Relaxed structures from a DFT study of these cases:
- the reaction Mg(CF3COO)* + F* + CF3COOH(g) → Mg(CF3COO)2* + HF(g) at a top Mg atom (originally bonded to 5 F) on MgF2(110)
- the reaction Mg(CF3COO)2* → Mg vacancy + Mg(CF3COO)2(g) at a top Mg atom (originally bonded to 5 F) on MgF2(110)
- the reaction Mg* + 2 F* → Mg vacancy + MgF2(g) at a top Mg atom (originally bonded to 5 F) on MgF2(110)
- the reaction Mg* + 2 F* + 2 CF3COOH(g) → Mg vacancy + Mg(CF3COO)2(g) + 2 HF(g) at a top Mg atom (originally bonded to 5 F) on MgF2(110)
- the vacancy left by removing a top Mg atom (originally bonded to 5 F) and 2 F on MgF2(110)
- the etch reaction MgF2(s) + 2 CF3COOH(g) → Mg(CF3COO)2(g) + 2 HF(g) of bulk MgF2 (P42/mnm)
- a top Mg atom (originally bonded to 5 F) carrying 1 CF3COO (the surface has 1 F fewer) on MgF2(110)
- a top Mg atom (originally bonded to 5 F) carrying 2 CF3COO (the surface has 2 F fewer) on MgF2(110)

They can include metastable forms and reference structures, such as a clean host or a free molecule. Learned potentials proposed many of the starting structures, and made any amorphous part.

A slab (C4F100Mg48O4), relaxed in r2SCAN+rVV10 with the first 40 atoms held:
156
Lattice="13.0206 0 0 6.5103 12.1487 0 0 0 30" pbc="T T F"
F 0.002 -0.001 6
F 6.512 -0.001 6
F 6.512 3.036 6
F 13.023 3.036 6
F 6.512 6.074 6
F 13.022 6.073 6
F 6.512 9.111 6
F 13.022 9.111 6
Mg 6.51 1.518 7.135
Mg 13.02 1.518 7.135
Mg 6.51 4.555 7.135
Mg 13.02 4.555 7.135
Mg 6.51 7.592 7.135
Mg 13.02 7.592 7.135
Mg 6.51 10.629 7.135
Mg 13.02 10.629 7.135
F 2.028 1.517 7.167
F 4.482 1.518 7.162
F 8.538 1.517 7.167
F 10.992 1.518 7.162
F 4.481 4.555 7.162
F 8.538 4.554 7.167
F 10.992 4.554 7.162
F 15.048 4.555 7.167
F 4.481 7.592 7.163
F 8.538 7.591 7.167
F 10.992 7.591 7.162
F 15.048 7.592 7.167
F 8.538 10.629 7.167
F 10.992 10.629 7.162
F 15.048 10.629 7.167
F 17.503 10.629 7.162
Mg 3.255 -0.001 7.346
Mg 9.765 -0.001 7.346
Mg 3.255 3.036 7.346
Mg 9.765 3.036 7.346
Mg 3.255 6.074 7.346
Mg 9.765 6.073 7.346
Mg 9.765 9.11 7.346
Mg 16.275 9.111 7.346
F 6.513 0 8.545
F 13.013 0.001 8.541
F 6.513 3.037 8.549
F 13.013 3.035 8.549
F 6.514 6.071 8.541
F 13.014 6.072 8.545
F 6.508 9.11 8.549
F 13.018 9.111 8.55
F 3.254 0.03 9.268
F 3.257 3.036 9.276
F 9.767 3.036 9.258
F 3.26 6.043 9.268
F 9.766 6.075 9.259
F 9.771 9.111 9.255
F 16.274 9.11 9.255
F 16.278 12.146 9.26
F 7.809 1.515 10.536
Mg 9.765 1.515 10.529
F 11.722 1.518 10.541
Mg 6.505 3.034 10.522
Mg 13.026 3.038 10.522
F 7.809 4.554 10.538
Mg 9.766 4.558 10.529
F 11.722 4.557 10.538
F 14.309 4.555 10.55
Mg 6.511 6.082 10.505
Mg 13.026 6.078 10.516
F 5.214 7.596 10.522
F 7.813 7.597 10.519
Mg 9.768 7.598 10.532
F 11.723 7.592 10.533
F 14.317 7.598 10.519
Mg 16.275 7.581 10.513
Mg 6.511 9.111 10.536
Mg 13.021 9.111 10.535
F 7.808 10.625 10.518
Mg 9.767 10.64 10.513
F 11.725 10.624 10.523
F 14.32 10.629 10.53
Mg 16.274 10.623 10.532
F 18.229 10.624 10.522
Mg 6.511 12.139 10.505
Mg 13.015 12.143 10.517
F 1.283 1.514 10.557
F 5.223 1.517 10.553
Mg 3.253 1.558 10.619
Mg 3.258 4.514 10.619
F 5.228 4.559 10.561
F 9.765 3.036 11.8
F 9.767 6.076 11.809
F 16.262 6.101 11.801
F 9.762 9.117 11.803
F 16.277 9.104 11.803
F 9.777 12.12 11.801
F 16.273 12.145 11.809
F 3.255 3.036 11.888
F 6.565 3.022 12.531
F 12.97 3.05 12.53
F 6.541 6.117 12.484
F 13.023 6.094 12.502
F 6.513 9.112 12.527
F 13.023 9.11 12.525
F 13.022 12.127 12.503
F 19.505 12.104 12.485
Mg 3.248 0.012 13.7
Mg 9.767 3.036 13.707
Mg 3.265 6.06 13.7
Mg 9.774 6.077 13.722
Mg 9.767 9.119 13.716
Mg 16.276 9.102 13.715
Mg 16.269 12.144 13.722
F 2.001 1.485 13.829
Mg 6.493 1.479 13.848
Mg 13.028 1.474 13.785
F 4.512 4.587 13.825
Mg 6.506 4.599 13.783
Mg 13.041 4.593 13.846
F 8.531 1.528 13.898
F 10.998 1.52 13.869
F 11.002 4.545 13.895
F 8.535 4.554 13.871
F 4.491 7.591 13.902
Mg 6.513 7.598 13.947
F 8.542 7.592 13.917
F 10.996 7.598 13.896
Mg 13.026 7.598 13.945
F 15.05 7.586 13.913
Mg 6.51 10.624 13.947
F 8.532 10.63 13.907
F 10.994 10.634 13.91
Mg 13.018 10.623 13.945
F 15.047 10.623 13.897
F 17.501 10.628 13.915
F 4.49 1.479 13.956
F 15.043 4.593 13.958
Mg 3.256 3.035 14.41
F 13.015 0.043 15.037
F 6.514 6.029 15.037
F 6.549 0.021 15.056
F 12.983 6.051 15.055
F 6.51 9.11 15.086
F 13.021 9.111 15.083
O 12.989 3.018 15.169
O 6.543 3.056 15.17
O 1.986 2.847 16.126
O 4.524 3.23 16.124
C 13.783 2.868 16.162
C 5.748 3.219 16.16
F 11.925 2.067 17.419
F 7.604 4.053 17.4
C 13.078 2.738 17.532
C 6.45 3.385 17.529
F 6.731 2.164 18.013
F 12.796 3.972 17.982
F 13.841 2.123 18.426
F 5.685 4.025 18.404

A slab (C4F100Mg48O4), relaxed in r2SCAN+rVV10 with the first 40 atoms held:
156
Lattice="13.0206 0 0 6.5103 12.1487 0 0 0 30" pbc="T T F"
F 0.002 -0.001 6
F 6.512 -0.001 6
F 6.512 3.036 6
F 13.023 3.036 6
F 6.512 6.074 6
F 13.022 6.073 6
F 6.512 9.111 6
F 13.022 9.111 6
Mg 6.51 1.518 7.135
Mg 13.02 1.518 7.135
Mg 6.51 4.555 7.135
Mg 13.02 4.555 7.135
Mg 6.51 7.592 7.135
Mg 13.02 7.592 7.135
Mg 6.51 10.629 7.135
Mg 13.02 10.629 7.135
F 2.028 1.517 7.167
F 4.482 1.518 7.162
F 8.538 1.517 7.167
F 10.992 1.518 7.162
F 4.481 4.555 7.162
F 8.538 4.554 7.167
F 10.992 4.554 7.162
F 15.048 4.555 7.167
F 4.481 7.592 7.163
F 8.538 7.591 7.167
F 10.992 7.591 7.162
F 15.048 7.592 7.167
F 8.538 10.629 7.167
F 10.992 10.629 7.162
F 15.048 10.629 7.167
F 17.503 10.629 7.162
Mg 3.255 -0.001 7.346
Mg 9.765 -0.001 7.346
Mg 3.255 3.036 7.346
Mg 9.765 3.036 7.346
Mg 3.255 6.074 7.346
Mg 9.765 6.073 7.346
Mg 9.765 9.11 7.346
Mg 16.275 9.111 7.346
F 6.513 0.001 8.544
F 13.014 0.001 8.544
F 13.013 3.037 8.55
F 6.513 6.072 8.543
F 13.013 6.071 8.543
F 6.508 9.111 8.549
F 13.019 9.111 8.549
F 6.514 3.036 8.55
F 3.256 0.03 9.268
F 3.256 3.036 9.275
F 9.766 3.036 9.258
F 3.256 6.042 9.267
F 9.766 6.075 9.259
F 9.766 9.112 9.255
F 16.277 9.11 9.255
F 16.277 12.146 9.259
F 7.809 1.517 10.538
Mg 9.765 1.515 10.528
F 11.722 1.517 10.538
Mg 6.504 3.036 10.524
Mg 13.026 3.036 10.523
F 7.809 4.556 10.538
Mg 9.765 4.558 10.529
F 11.722 4.555 10.539
Mg 6.507 6.08 10.511
Mg 13.023 6.08 10.51
F 5.214 7.597 10.521
F 7.81 7.594 10.525
Mg 9.765 7.598 10.532
F 11.72 7.595 10.526
F 14.317 7.597 10.519
Mg 16.276 7.58 10.512
Mg 6.51 9.111 10.535
Mg 13.02 9.111 10.535
F 7.807 10.625 10.52
Mg 9.765 10.641 10.514
F 11.724 10.625 10.522
F 14.321 10.627 10.526
Mg 16.276 10.623 10.532
F 18.231 10.627 10.528
Mg 6.513 12.142 10.512
Mg 13.018 12.142 10.512
F 1.286 1.516 10.553
F 5.225 1.515 10.556
Mg 3.255 1.558 10.618
Mg 3.255 4.513 10.619
F 5.225 4.557 10.556
F 14.305 4.557 10.555
F 9.765 3.036 11.798
F 9.765 6.077 11.808
F 16.276 6.1 11.801
F 9.765 9.117 11.803
F 16.275 9.103 11.802
F 9.764 12.122 11.803
F 16.275 12.145 11.809
F 3.255 3.035 11.887
F 6.56 3.036 12.534
F 12.971 3.033 12.532
F 6.523 6.104 12.494
F 13.005 6.106 12.492
F 6.511 9.11 12.525
F 13.021 9.11 12.525
F 6.501 12.119 12.495
F 13.033 12.118 12.494
Mg 3.256 0.014 13.702
Mg 9.766 3.037 13.704
Mg 3.254 6.059 13.699
Mg 9.765 6.078 13.72
Mg 9.765 9.12 13.715
Mg 16.276 9.101 13.714
Mg 16.276 12.144 13.721
Mg 6.498 1.476 13.822
Mg 13.034 1.476 13.824
Mg 6.5 4.595 13.819
Mg 13.03 4.596 13.812
F 2.012 1.484 13.912
F 4.499 1.486 13.902
F 8.533 1.524 13.883
F 10.999 1.523 13.883
F 8.532 4.55 13.88
F 4.499 4.589 13.902
F 10.998 4.55 13.879
F 15.029 4.589 13.889
F 4.485 7.588 13.907
Mg 6.508 7.598 13.945
F 8.538 7.596 13.905
F 10.992 7.595 13.907
Mg 13.022 7.597 13.945
F 15.045 7.588 13.907
Mg 6.511 10.623 13.944
F 8.535 10.633 13.908
F 10.996 10.633 13.907
Mg 13.02 10.622 13.945
F 15.049 10.625 13.905
F 17.503 10.625 13.903
Mg 3.255 3.039 14.424
F 6.533 0.028 15.046
F 12.993 0.027 15.047
F 6.532 6.042 15.047
F 13.002 6.039 15.045
F 6.51 9.11 15.084
F 13.021 9.11 15.084
O 6.556 3.036 15.175
O 12.976 3.039 15.172
O 4.535 3.044 16.141
O 1.974 3.078 16.14
C 5.758 3.051 16.177
C 13.772 3.082 16.174
C 6.475 3.058 17.548
C 13.055 3.116 17.544
F 12.06 4.013 17.53
F 7.414 4.014 17.575
F 7.084 1.875 17.727
F 12.518 1.907 17.779
F 13.883 3.414 18.535
F 5.633 3.26 18.552

A slab (C4F100Mg48O4), relaxed in r2SCAN+rVV10 with the first 40 atoms held:
156
Lattice="13.0206 0 0 6.5103 12.1487 0 0 0 30" pbc="T T F"
F 0.002 -0.001 6
F 6.512 -0.001 6
F 6.512 3.036 6
F 13.023 3.036 6
F 6.512 6.074 6
F 13.022 6.073 6
F 6.512 9.111 6
F 13.022 9.111 6
Mg 6.51 1.518 7.135
Mg 13.02 1.518 7.135
Mg 6.51 4.555 7.135
Mg 13.02 4.555 7.135
Mg 6.51 7.592 7.135
Mg 13.02 7.592 7.135
Mg 6.51 10.629 7.135
Mg 13.02 10.629 7.135
F 2.028 1.517 7.167
F 4.482 1.518 7.162
F 8.538 1.517 7.167
F 10.992 1.518 7.162
F 4.481 4.555 7.162
F 8.538 4.554 7.167
F 10.992 4.554 7.162
F 15.048 4.555 7.167
F 4.481 7.592 7.163
F 8.538 7.591 7.167
F 10.992 7.591 7.162
F 15.048 7.592 7.167
F 8.538 10.629 7.167
F 10.992 10.629 7.162
F 15.048 10.629 7.167
F 17.503 10.629 7.162
Mg 3.255 -0.001 7.346
Mg 9.765 -0.001 7.346
Mg 3.255 3.036 7.346
Mg 9.765 3.036 7.346
Mg 3.255 6.074 7.346
Mg 9.765 6.073 7.346
Mg 9.765 9.11 7.346
Mg 16.275 9.111 7.346
F 6.499 0.006 8.539
F 13.008 0.003 8.549
F 6.498 3.036 8.545
F 6.499 6.068 8.542
F 13.009 6.072 8.549
F 6.493 9.109 8.547
F 13.003 9.108 8.546
F 13.009 3.037 8.551
F 3.289 0.019 9.259
F 9.793 0.005 9.254
F 3.297 3.044 9.284
F 9.791 3.036 9.258
F 3.288 6.061 9.279
F 9.793 6.07 9.256
F 9.798 9.108 9.253
F 16.304 9.096 9.257
Mg 0.022 0.001 10.532
F 1.312 1.519 10.5
F 7.822 1.517 10.494
Mg 9.783 1.517 10.532
Mg 6.533 3.036 10.51
Mg 13.051 3.037 10.534
F 7.822 4.554 10.493
Mg 9.781 4.555 10.529
F 14.336 4.555 10.498
Mg 6.531 6.085 10.506
Mg 13.045 6.068 10.53
F 7.822 7.605 10.474
Mg 9.776 7.594 10.526
F 14.325 7.594 10.506
Mg 6.519 9.115 10.532
Mg 13.03 9.107 10.527
F 7.817 10.624 10.481
Mg 9.771 10.63 10.513
F 11.731 10.631 10.546
F 14.331 10.618 10.466
Mg 16.286 10.626 10.513
Mg 13.041 12.136 10.503
Mg 3.266 1.533 10.576
F 5.234 1.52 10.592
F 11.74 1.525 10.575
Mg 3.271 4.553 10.6
F 5.238 4.553 10.595
F 11.738 4.55 10.572
F 5.221 7.589 10.568
F 11.733 7.58 10.566
Mg 16.279 7.582 10.559
F 18.243 10.638 10.556
F 9.741 3.038 11.804
F 9.722 6.077 11.797
F 9.753 9.11 11.799
F 16.26 9.135 11.794
F 9.714 12.118 11.788
F 16.237 12.141 11.794
F 3.191 3.039 11.888
F 16.22 6.082 11.862
F 0.09 0.002 12.515
F 6.657 3.028 12.515
F 13.15 3.055 12.526
F 13.118 6.038 12.516
F 6.651 6.119 12.476
F 6.597 9.127 12.513
F 13.063 9.119 12.507
F 13.166 12.094 12.476
F 4.597 1.404 13.602
F 4.566 4.587 13.601
Mg 9.844 3.031 13.715
Mg 9.762 6.082 13.706
Mg 9.802 9.106 13.712
Mg 16.297 9.135 13.705
Mg 9.784 12.125 13.694
Mg 16.302 12.145 13.703
Mg 6.576 1.457 13.777
F 11.028 1.482 13.763
Mg 6.548 4.601 13.781
F 10.999 4.597 13.782
Mg 3.379 6.142 13.816
F 11.025 7.581 13.831
F 4.561 7.679 13.796
Mg 13.072 1.515 13.933
Mg 3.421 2.973 13.867
Mg 12.993 4.541 13.918
Mg 6.55 7.621 13.934
Mg 13.064 7.593 13.905
F 15.075 7.634 13.85
Mg 6.545 10.636 13.936
F 8.575 10.613 13.94
F 11.032 10.621 13.855
Mg 13.049 10.617 13.938
F 17.538 10.641 13.85
F 2.095 1.494 13.99
F 8.574 1.542 13.962
F 8.557 4.522 13.962
F 8.569 7.596 13.964
F 15.074 10.646 13.96
O 15.091 4.429 14.511
F 6.488 0.039 15.03
F 12.714 3.028 15.028
F 6.459 6.039 15.005
F 12.992 6.074 15.045
F 13.012 0.004 15.068
O 6.369 3.026 15.149
F 6.531 9.124 15.078
F 13.01 9.099 15.062
C 15.372 4.892 15.706
O 4.224 2.938 15.778
O 16.084 5.876 15.848
C 5.436 2.97 16.013
F 1.699 2.847 16.77
C 14.836 4.156 16.97
F 13.648 4.648 17.315
C 5.883 2.981 17.494
F 7.07 2.387 17.639
F 5.995 4.255 17.894
F 2.665 4.361 17.975
F 4.998 2.363 18.27

A slab (C4F100Mg48O4), relaxed in r2SCAN+rVV10 with the first 40 atoms held:
156
Lattice="13.0206 0 0 6.5103 12.1487 0 0 0 30" pbc="T T F"
F 0.002 -0.001 6
F 6.512 -0.001 6
F 6.512 3.036 6
F 13.023 3.036 6
F 6.512 6.074 6
F 13.022 6.073 6
F 6.512 9.111 6
F 13.022 9.111 6
Mg 6.51 1.518 7.135
Mg 13.02 1.518 7.135
Mg 6.51 4.555 7.135
Mg 13.02 4.555 7.135
Mg 6.51 7.592 7.135
Mg 13.02 7.592 7.135
Mg 6.51 10.629 7.135
Mg 13.02 10.629 7.135
F 2.028 1.517 7.167
F 4.482 1.518 7.162
F 8.538 1.517 7.167
F 10.992 1.518 7.162
F 4.481 4.555 7.162
F 8.538 4.554 7.167
F 10.992 4.554 7.162
F 15.048 4.555 7.167
F 4.481 7.592 7.163
F 8.538 7.591 7.167
F 10.992 7.591 7.162
F 15.048 7.592 7.167
F 8.538 10.629 7.167
F 10.992 10.629 7.162
F 15.048 10.629 7.167
F 17.503 10.629 7.162
Mg 3.255 -0.001 7.346
Mg 9.765 -0.001 7.346
Mg 3.255 3.036 7.346
Mg 9.765 3.036 7.346
Mg 3.255 6.074 7.346
Mg 9.765 6.073 7.346
Mg 9.765 9.11 7.346
Mg 16.275 9.111 7.346
F 6.499 0.006 8.54
F 13.008 0.003 8.549
F 6.498 3.036 8.545
F 6.499 6.068 8.541
F 13.009 6.072 8.549
F 6.492 9.109 8.547
F 13.003 9.108 8.546
F 13.009 3.037 8.551
F 3.288 0.019 9.26
F 9.793 0.005 9.254
F 3.297 3.044 9.284
F 9.791 3.036 9.258
F 3.288 6.06 9.279
F 9.792 6.07 9.256
F 9.798 9.108 9.253
F 16.304 9.096 9.257
Mg 0.022 0 10.532
F 1.312 1.519 10.499
F 7.822 1.518 10.494
Mg 9.783 1.517 10.532
Mg 6.532 3.035 10.509
Mg 13.051 3.037 10.533
F 7.822 4.554 10.493
Mg 9.781 4.555 10.529
F 14.336 4.554 10.498
Mg 6.532 6.086 10.504
Mg 13.045 6.068 10.529
F 7.822 7.605 10.473
Mg 9.776 7.594 10.525
F 14.325 7.594 10.505
Mg 6.518 9.115 10.532
Mg 13.029 9.107 10.526
F 7.817 10.624 10.481
Mg 9.771 10.63 10.513
F 11.731 10.631 10.546
F 14.33 10.618 10.467
Mg 16.285 10.626 10.513
Mg 13.041 12.137 10.504
Mg 3.265 1.533 10.576
F 5.234 1.52 10.592
F 11.739 1.524 10.575
Mg 3.272 4.552 10.601
F 5.238 4.553 10.596
F 11.737 4.55 10.572
F 5.221 7.59 10.567
F 11.733 7.579 10.565
Mg 16.279 7.582 10.559
F 18.243 10.638 10.556
F 9.741 3.038 11.804
F 9.722 6.078 11.797
F 9.753 9.11 11.799
F 16.261 9.134 11.794
F 9.714 12.118 11.788
F 16.236 12.141 11.793
F 3.192 3.038 11.889
F 16.22 6.082 11.863
F 0.09 0.001 12.515
F 6.656 3.027 12.515
F 13.15 3.055 12.525
F 13.118 6.038 12.515
F 6.652 6.122 12.474
F 6.596 9.127 12.513
F 13.062 9.119 12.507
F 13.165 12.095 12.477
F 4.595 1.402 13.607
F 4.568 4.587 13.6
Mg 9.845 3.031 13.715
Mg 9.764 6.083 13.705
Mg 9.802 9.106 13.712
Mg 16.298 9.134 13.705
Mg 9.781 12.125 13.695
Mg 16.299 12.145 13.703
Mg 6.573 1.459 13.783
F 11.026 1.481 13.763
Mg 6.552 4.603 13.772
F 10.999 4.597 13.781
Mg 3.378 6.141 13.818
F 11.025 7.581 13.83
F 15.075 7.634 13.85
F 4.56 7.678 13.798
Mg 13.071 1.515 13.933
Mg 3.422 2.972 13.87
Mg 12.993 4.541 13.916
Mg 6.55 7.621 13.936
Mg 13.064 7.593 13.904
Mg 6.544 10.636 13.936
F 8.573 10.612 13.94
F 11.031 10.622 13.857
Mg 13.049 10.617 13.938
F 17.537 10.642 13.851
F 2.094 1.494 13.991
F 8.572 1.544 13.963
F 8.558 4.523 13.959
F 8.569 7.596 13.965
F 15.074 10.644 13.958
O 15.09 4.429 14.51
F 6.494 0.037 15.032
F 12.711 3.028 15.026
F 6.46 6.037 15.003
F 12.991 6.075 15.043
F 13.012 0.004 15.068
O 6.37 3.032 15.148
F 6.53 9.124 15.078
F 13.01 9.098 15.061
C 15.367 4.892 15.706
O 4.226 2.96 15.781
O 16.078 5.876 15.851
C 5.437 3.027 16.013
F 1.698 2.843 16.764
C 14.827 4.153 16.966
F 13.634 4.639 17.304
C 5.865 3.16 17.494
F 7.14 2.805 17.666
F 5.727 4.438 17.866
F 2.647 4.361 17.978
F 5.102 2.4 18.277
